{"compound": "SnWSe₄", "space_group": "P-6m2", "system": "+2.4% equibiaxial strain in (0001), other strain components zero", "method": "DFT (LDA)", "D(E) averaged from about 0.2 eV below to about 0.2 eV above EF [states/eV per atom]": 0.300, "average in-plane normal stress (+ tensile, − compressive) [GPa]": 3.799}